First-principles data

Task: estimate the LAK result for Ag (elemental silver) (Im-3m).
Answer: Fermi-surface average of vF 14.84 10⁵ m/s

Q: What does DFT (r2SCAN) give for TiWC (P3m1) (+2% biaxial strain in the (10-10) plane)?
A: The Fermi-surface average of vF is 2.331 10⁵ m/s, the strain energy per atom is 14.18 meV atom⁻¹ and the average in-plane stress (tensile positive) is 9.020 GPa.

Q: What does DFT (PBE) give for B2 cobalt aluminide (Pm-3m) (at 5 GPa) (remark: doubtful)?
A: The Fermi-surface average of vF is 3.020 10⁵ m/s.

Task: estimate the LDA+SOC result for MgSnBi2 (R3m).
Answer: Fermi-surface average of vF 3.984 10⁵ m/s